Simulation summary

With ωB97M-V/SMD//B3LYP-D4, we obtain for Ge–Ge oxidation in Ge(OH)₂F–GeH₃ (Ge cluster model) by HO₂⁻(aq) (stepwise oxidative pathway, 1 M etchant, 3 added explicit waters) (remark: this method missed its lab check; probably too high, as this functional overestimates saddles with a long O-O bond; ωB97M-V's barriers for Ge and SiGe are far above those from measured etch rates) a Gibbs energy barrier at 25 °C (largest rise from the reactants or any minimum reached first) of 82.4 kJ/mol, a log10 of the Eyring rate per bond in s⁻¹ (25 °C, 1 mol/L of etchant) of -1.6 and a log10 of the second-order Eyring rate constant per bond in L mol⁻¹ s⁻¹ (25 °C, dilute limit) of 2.2.
With transition-state theory with Eckart tunneling on PBE0-D3(BJ)//ωB97X-D3(BJ), we obtain for the reaction of SiCl₂(CH₃)₂ with HCl to form SiCl₃CH₃ and CH₄ in the gas phase (remark: the same calculation in ωB97M-V missed its lab check on rates) a log10 of the rate constant in cm³ molecule⁻¹ s⁻¹ (100 °C, high-pressure limit) of -37.5, a log10 of the rate constant in cm³ molecule⁻¹ s⁻¹ (200 °C, high-pressure limit) of -32.4, a log10 of the rate constant in cm³ molecule⁻¹ s⁻¹ (300 °C, high-pressure limit) of -29.0 and a log10 of the rate constant in cm³ molecule⁻¹ s⁻¹ (400 °C, high-pressure limit) of -26.7.